First-principles data

Crystal, Case, Functional, Remark, Result
gas-phase ligand exchange Ru(acac)2(CO)2 + Al(CH3)2Cl → Ru(acac)Cl(CO)2 + Al(acac)(CH3)2, acac: acetylacetonate, transition-state theory with Eckart tunneling on r2SCAN-D4//ωB97X-D3(BJ) (ωB97X-V for some structures), "not checked against measurements; overstated, as the saddle lies below the reactants", "log10 rate constant (cm3 molecule-1 s-1, 100 °C, high-P limit) -11.9; log10 rate constant (cm3 molecule-1 s-1, 200 °C, high-P limit) -12.8; log10 rate constant (cm3 molecule-1 s-1, 300 °C, high-P limit) -13.3; log10 rate constant (cm3 molecule-1 s-1, 400 °C, high-P limit) -13.6"
gas-phase ligand exchange PtH2(MeCp)(CH3) + SiH4 → PtH3(MeCp) + SiH3CH3, -, transition-state theory with Eckart tunneling on PW6B95-D3(BJ)//ωB97X-D3(BJ), not checked against measurements; a far lower saddle may exist, "log10 rate constant (cm3 molecule-1 s-1, 100 °C, high-P limit) -41.1; log10 rate constant (cm3 molecule-1 s-1, 200 °C, high-P limit) -35.3; log10 rate constant (cm3 molecule-1 s-1, 300 °C, high-P limit) -31.4; log10 rate constant (cm3 molecule-1 s-1, 400 °C, high-P limit) -28.7"
protonolysis channel of the gas-phase AlH(CH₃)₂ + HN(CH₃)₂ reaction leading to Al(N(CH₃)₂)(CH₃)₂ + H₂, -, transition-state theory with Eckart tunneling on r2SCAN-D4//ωB97X-D3(BJ), the same calculation in ωB97M-V missed its lab check on rates, "log10 rate constant (cm3 molecule-1 s-1, 100 °C, high-P limit) -11.6; log10 rate constant (cm3 molecule-1 s-1, 200 °C, high-P limit) -12.2; log10 rate constant (cm3 molecule-1 s-1, 300 °C, high-P limit) -12.6; log10 rate constant (cm3 molecule-1 s-1, 400 °C, high-P limit) -12.8"
gas-phase ligand exchange between Sn(CH₃)₄ and BH₃ to form SnH(CH₃)₃ and BH₂CH₃, -, transition-state theory with Eckart tunneling on ωB97M-V//ωB97X-D3(BJ), not checked against measurements, "log10 rate constant (cm3 molecule-1 s-1, 100 °C, high-P limit) -15.6; log10 rate constant (cm3 molecule-1 s-1, 200 °C, high-P limit) -14.9; log10 rate constant (cm3 molecule-1 s-1, 300 °C, high-P limit) -14.5; log10 rate constant (cm3 molecule-1 s-1, 400 °C, high-P limit) -14.1"
homogeneous gas reaction in which Ir(CH₂CHCH₂)(CO)₂ oxidatively adds CH₄ to afford IrH(CH₂CHCH₂)(CH₃)(CO)₂, -, transition-state theory with Eckart tunneling on CCSD(T)//ωB97X-D3(BJ), "the same calculation in ωB97M-V missed its lab check on rates; may be far slower at low pressure; its basis overbinds saddles with such heavy atoms, so the barrier is probably too low", "log10 rate constant (cm3 molecule-1 s-1, 100 °C, high-P limit) -31.1; log10 rate constant (cm3 molecule-1 s-1, 200 °C, high-P limit) -27.3; log10 rate constant (cm3 molecule-1 s-1, 300 °C, high-P limit) -24.7; log10 rate constant (cm3 molecule-1 s-1, 400 °C, high-P limit) -22.9"
Ir(Me-amd)(CO)₂ + CH₃CH₂I → Ir(Me-amd)(C₂H₅)I(CO)₂ oxidative addition in the gas phase, "Me-amd: N,N'-dimethylacetamidinate", transition-state theory with Eckart tunneling on PBE0-D3(BJ)//ωB97X-D3(BJ), the same calculation in ωB97M-V missed its lab check on rates; may be far slower at low pressure; backside and radical paths weren't searched, "log10 rate constant (cm3 molecule-1 s-1, 100 °C, high-P limit) -36.9; log10 rate constant (cm3 molecule-1 s-1, 200 °C, high-P limit) -32.4; log10 rate constant (cm3 molecule-1 s-1, 300 °C, high-P limit) -29.4; log10 rate constant (cm3 molecule-1 s-1, 400 °C, high-P limit) -27.3"
insertion Pt(CH₃)₂(CO)₂(g) + SiF₂(g) → Pt(SiF₂CH₃)(CH₃)(CO)₂(g), -, transition-state theory with Eckart tunneling on ωB97M-V//ωB97X-D3(BJ), this method missed its lab check on rates; may be far slower at low pressure, "log10 rate constant (cm3 molecule-1 s-1, 100 °C, high-P limit) -17.8; log10 rate constant (cm3 molecule-1 s-1, 200 °C, high-P limit) -17.2; log10 rate constant (cm3 molecule-1 s-1, 300 °C, high-P limit) -16.8; log10 rate constant (cm3 molecule-1 s-1, 400 °C, high-P limit) -16.5"
protonolysis reaction Co(CH₂CHCH₂)(CO)₃(g) + HI(g) → CoI(CO)₃(g) + CH₃CHCH₂(g), -, transition-state theory with Eckart tunneling on r2SCAN-D4//ωB97X-D3(BJ), "the same calculation in ωB97M-V missed its lab check on rates; needs a change of spin, so may be far slower; a path in another spin may be far faster", common logarithm of the limiting high-pressure second-order rate constant in cm³/(molecule·s) at 100 °C via the singlet pathway -23.1; common logarithm of the limiting high-pressure second-order rate constant in cm³/(molecule·s) at 200 °C via the singlet pathway -21.1; common logarithm of the limiting high-pressure second-order rate constant in cm³/(molecule·s) at 300 °C via the singlet pathway -19.7; common logarithm of the limiting high-pressure second-order rate constant in cm³/(molecule·s) at 400 °C via the singlet pathway -18.7